Computed values

* amorphous In-Ga-Zn oxide (In:Ga:Zn = 2:1:1), O atom (bonded to 1 In and 2 Zn; 3.44 Å from the defect) at an O vacancy holding one H (charge -1; as H on metal; the missing O was bonded to 1 Ga and 2 Zn; nearest metals Zn at 1.6 Å, Ga at 1.6 Å, Zn at 2.2 Å, Zn at 2.6 Å and In at 3.3 Å): r2SCAN (remark: not checked against measurements; a learned potential made the glass; the structure isn't a minimum in HSE06; it may ionize in a larger cell; metals trap two of the electrons, and in HSE06 such forms are almost never as stable as charge +1; without the cell's charged background, about 0.2 eV higher per unit of positive charge; with the core hole its sign may differ) initial-state contribution to the O 1s binding energy shift from the average over O atoms in the defect-free film -0.61 eV, initial-state chemical shift of the O 1s XPS binding energy from the same atom's defect-free value 0.19 eV
* breaking of the Zr-O bond in a cluster model of ZrO2, ZrF3-OZr(OH)3, on reaction with HF2⁻ in the aqueous phase, 3 additional explicit water molecules, 1 M etchant, pathway in which the metal first binds the incoming group: LC-ωPBE-D3(BJ)/SMD//B3LYP-D4 (remark: this method missed its lab check; the metal has fewer neighbors than in many solids, so may react far more easily than its film; the metal may hold too few waters; ωB97M-V's barriers on metals are below measured ones; forms with a further bridge, which can be much lower, were left out) Gibbs free energy barrier at 25 °C (largest rise from the reactants or any preceding minimum) 51.5 kJ/mol, per-bond log10 TST rate (rate in s⁻¹) for 1 M etchant at T = 25 °C 3.8
* α-cristobalite SiO2(101) with 4.9 single silanols per nm², band of the O-H stretch of OH bonded to Hf (the highest in wavenumber of 3 such; one mode per cell) at the reacting site before the step Hf-O-H* + SiCl4 → Hf-O-SiCl3* + HCl (earlier: HfCl4 binds at O-H and loses Cl as HCl, then H2O replaces the grafted group's Cl with OH, releasing HCl (three times)), 1.6 nm² cell: rev-vdW-DF2 (remark: not checked against measurements) absolute IR intensity A per cell (E-field perpendicular to the surface) 99 km/mol
* ZnGaInO4 [P2/m, #10], H–F defect pair (H_i–F_i), cation-ordered structure, total magnetic moment 2 μB for q = +2 and 1 μB for q = +1: HISS (remark: the same atoms are lower as another defect; from an extrapolated curve; such values missed their lab check) relaxation energy in charge state +2, from the equilibrium geometry of charge state +1 1.30 eV, Huang–Rhys factor S for relaxation in charge state +2 from the geometry of charge state +1 37
* Lu-substituted AlN in the layered hexagonal phase, kept flat, with Lu at 8.33% cation-site occupancy, εxx = εyy = -1% referred to the wurtzite phase's (0001) plane, one SQS realization, Al44Lu4N48: PBEsol (remark: not checked against measurements) energy relative to the wurtzite film 440.1 meV per formula unit
* NiLuP [P6_3/mmc, #194], structure optimized with r2SCAN: r2SCAN+SOC ρλ along the a axis at constant λ 16.4 ×10⁻¹⁶ Ω m², ρ₀λ product along c (constant mean free path approximation) 17.4 ×10⁻¹⁶ Ω m², ρλ product (constant mean free path, from the direction-averaged conductivity) 16.7 ×10⁻¹⁶ Ω m²
* gas-phase reaction Zr(CH3)2Cp2 → ZrCp2 + C2H6: ωB97M-V//PBE0-D3(BJ) (remark: not checked against measurements) ΔH_298K of reaction 172.0 kJ/mol
* the reaction CH3OH* → CH2OH* + H* on Mo(110) precovered with 7.1 F per nm², 1.12 nm² cell: rev-vdW-DF2 (remark: this method missed its lab check on clean surfaces' barriers; the barrier may be too high, as the path starts above the reactants' lowest state; the layer rearranges into a higher form than its reference, and a lower one may exist; any barrier to entering the layer is left out) ETS relative to the gas-phase reactant 0.09 eV
* Al(CH3)2F* → Al(CH3)2* + F* on Al/Co-terminated CoAl(110): rev-vdW-DF2 (remark: this method puts whole depositions too far uphill) surface reaction energy ΔE, each adsorbate in its own cell 0.43 eV
* an extra Al atom in amorphous SiOₓ with x = 1.5, charge +2, mean over cells' lowest sites: r2SCAN (remark: this method missed its lab check; the glass is a bond-switching model; charge or spin leaves the guest in some cells) nearest-neighbour distance from Al 1.68 Å
* gas-phase dissociation SbMe2(NHMe)⁺ → SbMe2⁺ + NHMe: ωB97M-V//ωB97X-D3(BJ) (remark: not checked against measurements) dissociation energy D_0 2.37 eV
* gas-phase bond fission of MoBr2(CO)2 yielding MoBr(CO)2 + Br: B2GP-PLYP-D3(BJ)//ωB97X-D3(BJ) (remark: not checked against measurements; a ground state's spin is unsure) bond dissociation energy (BDE) at 0 K 3.56 eV
* single nitrogen vacancy near the interface of fully strained Al0.25Ga0.75N on (0001)-oriented GaN, in Al0.25Ga0.75N, 6.1 Å from interface 1 (GaN (0001), Ga face, against Al0.25Ga0.75N), 1 Al + 3 Ga neighbours: HSE06 (remark: one site in one model; this method missed its lab check) vertical charge transition level above the GaN VBM (charge +1 → 0) 3.84 eV, lattice relaxation energy following the vertical +1 → 0 transition 0.69 eV, vertical charge transition level above the GaN VBM (charge 0 → +1) 2.30 eV, lattice relaxation energy following the vertical 0 → +1 transition 0.85 eV, configuration coordinate displacement ΔQ for the +1/0 transition 3.0 amu^½ Å
* fluorite-type CoSi2 [Fm-3m], Au on Co's site: r2SCAN (remark: not checked against measurements) relaxation volume 11.9 Å³, strain derivative of the formation energy under tensile biaxial strain in the (001) plane -117 meV/%, strain derivative of the defect formation energy under uniaxial tension along [100] -36 meV/%
* gaseous SiH(OMe)3, name: trimethoxysilane: ωB97M-V//ωB97X-D3(BJ) proportion of O 2p character in the vertically ionised molecular orbital 74 %, proportion of H 1s character in the vertically ionised molecular orbital 18 %, proportion of C 2p character in the vertically ionised molecular orbital 7 %, RMS radius of the vertically ionized orbital 2.0 Å
* BCl on B/Ru(0001) at an B precoverage of 23.6 atoms/nm², surface cell area 1.02 nm²: rev-vdW-DF2 (remark: the surface itself rearranges; the layer has a lower arrangement that the search missed; the search may have missed a lower arrangement of the layer) shortest bond from adsorbate B to surface B 1.68 Å, B-Cl bond length of the adsorbed species 1.77 Å
* TaI2 adsorbed on Al-terminated Al3Ta(110): rev-vdW-DF2 net atoms-in-molecules (AIM) charge of the adsorbate -0.61 e, ΔΦ_ads at an area of 1.4 nm² per adsorbate 0.59 eV, upper end of the adsorbate's harmonic vibrational spectrum 174 cm⁻¹
* C-doped InP (F-43m, 6.1×10²⁰ cm⁻³, 3.12% of In sites substituted), periodic array of neutral dopants, at the undoped r2SCAN+rVV10 lattice, site symmetry 3m, no spin-orbit coupling: LAK on r2SCAN geometries (remark: not checked against measurements; another form is close in energy, and other methods may prefer it) calculated mean energy of the minority-spin C p level in the gap (above the valence band edge) 1.38 eV, calculated bottom of the minority-spin C p level in the gap (above the valence band edge) 1.34 eV, calculated top of the minority-spin C p level in the gap (above the valence band edge) 1.42 eV, filling of the minority-spin C p level in the gap 0.0 %, share on C of the minority-spin C p level in the gap 29 %
* a-Si3N4 slab terminated by NH2 (4.3 nm⁻²) and NH (4.3 nm⁻²), HfI4 adsorbed on a full inhibitor layer of acetylacetone (enol) (bound by Hacac + NH2* → C5H7O2* + NH3; 3.4 per nm²), less one molecule per cell,, 1.16 nm² supercell: rev-vdW-DF2//r2SCAN+rVV10 (remark: not checked against measurements; one patch of a glass that a learned potential made; the slab has a lower form) molecular E_ads, negative for exothermic adsorption -1.44 eV
* acidic Sn–O hydrolysis (cluster: Sn(OH)3-OSn(OH)3, model for: SnO2, etchant: aq. H3O⁺), 4 additional explicit water molecules, 1 M etchant, hydrolysis: ωB97M-V/C-PCM//B3LYP-D4 (remark: this method missed its lab check; includes the metal's uptake of water; the metal may hold too few waters; forms with a further bridge, which can be much lower, were left out) ΔG(separated reactants → reactant complex) at 25 °C -70.3 kJ/mol, ΔGTS relative to the free reactants for Sn–O bond scission at 25 °C -32.9 kJ/mol, Gibbs energy ΔG of the post-reactive complex relative to the reactants at infinite separation (25 °C) -68.0 kJ/mol
* NiSi [Pnma, #62], Sn dissolved, chemical potentials bounded by the elemental phases or spontaneous vacancy formation, competing compounds not considered: RPBE on r2SCAN geometries (remark: the same calculation in r2SCAN missed its lab check; this route is in doubt) Ni-rich equilibrium activation enthalpy of diffusion via V_Si, with its most stable site as the zero of energy 1.62 eV, equilibrium activation energy for diffusion by the Si vacancy mechanism, relative to its most stable site (Si-rich limit) 2.55 eV
* EtSH adsorbed on Si(100)-(2×1), with one H on each dimer atom, molecularly adsorbed at 0.85 per nm²: ωB97M-V//r2SCAN+rVV10 (remark: not checked against measurements) Ead (negative values indicate attraction to the surface) -0.36 eV
* [Ti(C2H4NO2)(OH)3(H2O)]⁰(aq), distorted octahedral, singlet, ligand bound by 1 O on N and 1 carbonyl O, protonated at amide N; ligand, in any protonation state: acetohydroxamate: B3LYP-D4/C-PCM with no outer waters distance from the most positive H to its bonded O atom 0.971 Å, ZPE 343.1 kJ/mol, number of atoms directly bonded to the titanium atom 6
* uncovered (111) face of iridium, O atom (bonded to H and C, and to Ir of the surface) of intact adsorbed iPrOH, adsorbed at a surface density of 0.98 × 10¹⁴ per cm²: PBEsol ΔSCF on r2SCAN+rVV10 geometries EB(O 1s) (EF = 0, calibrated to one experimental line) 532.55 eV